Simulation summary

* AuY<sub>4</sub>CSb [No. 63]: DFT (r2SCAN) L* (CIELAB colour) 70, colour parameter a* -3, colour coordinate b* 1, colour coordinate C* (CIELAB) 3
* InCu<sub>4</sub>Mg [No. 216]: DFT (r2SCAN) L* (CIELAB colour) 85, colour parameter a* -1, colour coordinate b* -1, colour coordinate C* (CIELAB) 2
* ZnAuMgY [No. 216]: DFT (r2SCAN) L* (CIELAB colour) 72, colour parameter a* 11, colour coordinate b* -5, colour coordinate C* (CIELAB) 12
* Ga<sub>7</sub>CuCa<sub>2</sub> [No. 99]: DFT (r2SCAN) L* (CIELAB colour) 82, colour parameter a* 1, colour coordinate b* -1, colour coordinate C* (CIELAB) 2